First-principles data

DFT-HSE06 run on SrBi2O4 in C2/m finished: calculated lowest direct bandgap = 3.84 eV
r²SCAN+rVV10 run on Al2TeSe4 in I4/m finished: calculated lowest direct bandgap = 2.05 eV
r²SCAN+rVV10 run on VOBr2 (vanadium oxydibromide) in Imm2, No. 44 finished: calculated lowest direct bandgap = 1.42 eV
DFT-HSE06 run on In4Sb3P in Pmm2, No. 25 finished: calculated lowest direct bandgap = 0.27 eV